{"formula": "tetragonal C2Mn5ScSn2", "sg": "I4/mmm, tetragonal", "case": "+1.5% biaxial strain in the (110) plane", "xc": "DFT-PBE", "lattice constant a [Å]": 5.754, "lattice constant c [Å]": 8.704, "density [g/cm³]": 6.701, "mean distance to the nearest neighbour [Å]": 2.226, "shortest distance from Mn to its first shell of neighbours [Å]": 2.004, "longest distance from Mn to its first shell of neighbours [Å]": 2.081}